Computed values

With AM05, we obtain for Rb<sub>2</sub>CoF<sub>6</sub> (space group No. 225) (-3.6% [001] uniaxial strain, lateral dimensions fixed) a density of states within about 0.2 eV of the Fermi level of 0.893 states/eV per atom, a spin polarisation near the Fermi level of -100 % and a largest spin moment on one atom of 0.816 μB.

Calculations on Pt<sub>2</sub>Si (space group No. 139) with r²SCAN+D3(BJ)-ATM+SOC yield a density of states within about 0.2 eV of the Fermi level of 0.256 states/eV per atom and a mean Fermi velocity of 9.707 10⁵ m/s.

Calculations on Co<sub>5</sub>Au (space group No. 65) (constrained to the Pd<sub>5</sub>Au lattice) with r²SCAN yield a density of states within about 0.2 eV of the Fermi level of 1.054 states/eV per atom, a spin polarisation near the Fermi level of -71.68 % and a largest spin moment on one atom of 2.089 μB.

With HSE, we obtain for ZnHg<sub>2</sub>SSe<sub>2</sub> (space group No. 156) (at a pressure of 1.5 GPa) a density of states within about 0.2 eV of the Fermi level of 0.293 states/eV per atom.

With r²SCAN, we obtain for AgIn2LaBi2 (space group P-3m1) (on the lattice of AgLi2LaBi2) a density of states within about 0.2 eV of the Fermi level of 0.552 states/eV per atom.

With HSE, we obtain for B2 PtAl (space group No. 221) a density of states within about 0.2 eV of the Fermi level of 0.256 states/eV per atom and a mean Fermi velocity of 13.01 10⁵ m/s.

Calculations on InSnBi (space group No. 107) with SCAN+rVV10 (remark: doubtful: it relaxed to a cell whose proportions differ from the given one's by over 8%) yield a density of states within about 0.2 eV of the Fermi level of 0.529 states/eV per atom and a mean Fermi velocity of 10.74 10⁵ m/s.

With r²SCAN+rVV10, we obtain for Fe2Sb3 (space group R-3c) (+1.5% biaxial strain in the (0001) plane) a density of states within about 0.2 eV of the Fermi level of 0.665 states/eV per atom, a spin polarisation near the Fermi level of -28.35 % and a largest spin moment on one atom of 2.532 μB.

With HSE, we obtain for Ca<sub>2</sub>Ni<sub>2</sub>Cu (space group No. 71) a density of states within about 0.2 eV of the Fermi level of 0.305 states/eV per atom.

Calculations on Sr<sub>6</sub>AgIn (space group No. 139) with GGA-PBEsol yield a density of states within about 0.2 eV of the Fermi level of 0.947 states/eV per atom.

With SCAN+rVV10, we obtain for LuNi2Al5 (space group Immm) a density of states within about 0.2 eV of the Fermi level of 0.278 states/eV per atom.

Calculations on TiMoTaC3 (space group P3m1) (at 12 GPa) with r²SCAN yield a density of states within about 0.2 eV of the Fermi level of 0.367 states/eV per atom.